{"formula": "W5 cluster adsorbed on the clean (001) surface of monoclinic WO3", "case": "most favorable adsorption geometry found, cluster unreacted with the surface", "xc": "rev-vdW-DF2", "remark": "the same calculation in r2SCAN+rVV10 missed its lab check; may include a change of the surface itself; includes a change of depth between the clusters; rests on an intact structure that is metastable against reacting with the surface", "energy cost of dividing into two surface-bound clusters with 3 and 2 atoms [eV]": 0.90}